First-principles data

1. VSnSe4 (P2/m): LDA electronic density of states near the Fermi level (within about 0.2 eV) 0.570 states/eV per atom, spin polarization near the Fermi level 29.84 %, maximum atom-resolved spin moment 0.754 μB
2. ordered CoTa2.5Nb0.5S6 (P321): LAK (remark: doubtful: it includes the strain energy of another functional's geometry) energy of mixing ΔE_mix (reference states: CoTa3S6 and CoNb3S6, both in space group P6322) -1.508 meV per atom
3. SrAu2O4 (I41/a), strontium-site barium (Ba_{Sr}), 1 in 4: PBE theoretical maximum gap around the Fermi energy 1.511 eV, theoretical HOMO-LUMO gap 1.511 eV
4. HfZr2Se6 (P-3m1): PBE+D3(BJ) lattice parameter a 3.733 Å, c-axis lattice parameter 18.15 Å